First-principles data

Ga₈Au in I4/mmm / r2SCAN / states at Fermi level with spin-orbit coupling: 0.36 per eV per atom